r2SCAN+rVV10 gives the Sn(100)/SrTiO3(100) interface (remark: this method failed a lab check: work of separation) an ideal work of separation of 0.596 J m⁻².

r2SCAN+rVV10 gives the AlGa3N4(010) [wurtzite (11-20)]/Cu2ZnSnS4(100) interface an ideal work of separation of 0.946 J m⁻², a closest atomic contact across the interface of 1.80 angstrom and an interfacial dipole energy of -0.678 eV.

r2SCAN+rVV10 gives the CoSi2(111)/Ti5Si3(0001) interface an ideal work of separation of 3.48 J m⁻², a closest atomic contact across the interface of 2.32 angstrom and a contact potential difference of 2.32 eV.

r2SCAN+rVV10 predicts that the RbHoO2(10-14)/CuInS2(101) interface has an ideal work of separation of 0.572 J m⁻², a closest atomic contact across the interface of 2.03 angstrom and an interfacial dipole energy of -1.71 eV.

r2SCAN+rVV10 predicts that Pm-3m RuAl(110) on Pca21 ZrO2(110) (remark: this method failed a lab check: work of separation) has an ideal work of separation of 1.95 J m⁻².

r2SCAN+rVV10 predicts that the Y6WO12(11-20)/Si(110) interface has an ideal work of separation of 1.33 J m⁻², a closest atomic contact across the interface of 1.66 angstrom and an interfacial dipole energy of -2.27 eV.

r2SCAN+rVV10 predicts that the V6Si5(010)/RhF3(10-14) interface (remark: this method failed a lab check: work of separation) has an ideal work of separation of 4.01 J m⁻².

r2SCAN+rVV10 predicts that P-4m2 AlInAs2(100) [zincblende (110)] on Cmcm MgTi2O5(001) has an ideal work of separation of 1.03 J m⁻², a closest atomic contact across the interface of 1.78 angstrom and an interfacial dipole energy of 1.25 eV.

r2SCAN+rVV10 gives the ThNi2(10-11)/trigonal GeO2(10-10) interface (remark: this method failed a lab check: work of separation) an ideal work of separation of 3.84 J m⁻².

r2SCAN+rVV10 gives the ScAl3(111)/Fe3O4(111) interface an ideal work of separation of 2.47 J m⁻², a closest atomic contact across the interface of 1.87 angstrom and a contact potential difference of -0.790 eV.

r2SCAN+rVV10 predicts that the Cs2P3(111)/ScNiSb(100) interface has an ideal work of separation of 0.782 J m⁻², a closest atomic contact across the interface of 2.20 angstrom and an interfacial dipole energy of -1.65 eV.

r2SCAN+rVV10 gives the Re(0001)/cubic CdS(110) interface, lattice match 3 (remark: this method failed a lab check: work of separation) an ideal work of separation of 2.08 J m⁻².

r2SCAN+rVV10 gives Fm-3m Al(100) on P4/nmm LaCuOSe(102) (remark: this method failed a lab check: work of separation) an ideal work of separation of 1.22 J m⁻².

r2SCAN+rVV10 gives Fm-3m Al(111) on Fddd RuGa2(111), fit 3 (remark: this method failed a lab check: work of separation) an ideal work of separation of 2.07 J m⁻².

r2SCAN+rVV10 gives the interface between Ag(001) and Cu2O(111) (cuprite type) (remark: this method failed a lab check: a work of adhesion's change between two substrates) an ideal work of separation of 1.64 J m⁻², a work of adhesion (capped at twice the metal surface energy) of 1.64 J m⁻² and a Young contact angle θ_Y of 74.7 deg.

r2SCAN+rVV10 gives the Rb2Se3(010)/GaAs(100) interface an ideal work of separation of 0.517 J m⁻², a closest atomic contact across the interface of 2.53 angstrom and an interfacial dipole energy of -2.54 eV.

r2SCAN+rVV10 predicts that F-43m GaP(110) on R-3m RbErO2(10-14) has an ideal work of separation of 0.527 J m⁻², a closest atomic contact across the interface of 1.86 angstrom and an interfacial dipole energy of 1.80 eV.

r2SCAN+rVV10 gives the Th(111)/HfTe2(0001) interface an ideal work of separation of 1.24 J m⁻², a closest atomic contact across the interface of 3.19 angstrom and a contact potential difference of -1.26 eV.

r2SCAN+rVV10 predicts that the Ni2In3(0001)/InAs(111)A interface (remark: this method failed a lab check: work of separation) has an ideal work of separation of 1.56 J m⁻².

r2SCAN+rVV10 gives the Na(110)/YTaO4(001) interface (remark: this method failed a lab check: work of separation) an ideal work of separation of 0.571 J m⁻².

r2SCAN+rVV10 gives Cmcm InBr(010) on Fd-3m Ge(100) an ideal work of separation of 0.784 J m⁻², a closest atomic contact across the interface of 2.66 angstrom and an interfacial dipole energy of -0.538 eV.

r2SCAN+rVV10 predicts that the InSb(110)/YVO4(100) interface has an ideal work of separation of 0.549 J m⁻², a closest atomic contact across the interface of 2.35 angstrom and an interfacial dipole energy of 0.0279 eV.

r2SCAN+rVV10 predicts that the TiAl3(101)/BaS(100) interface (remark: this method failed a lab check: work of separation) has an ideal work of separation of 0.898 J m⁻².

r2SCAN+rVV10 gives the RbF(100)/TaON(111) interface an ideal work of separation of 0.463 J m⁻², a closest atomic contact across the interface of 2.03 angstrom and an interfacial dipole energy of -1.63 eV.